Calculated properties

Within DFT (r2SCAN), B on Be's site next to a vacancy of Be in wurtzite BeO (P63mc) (remark: some electrons of B_Be–v_Be(-5) may be the host's own; B_Be–v_Be(-5) may not be converged) is found to have a transition level ε(3−/5−) measured from the VBM of 8.52 eV.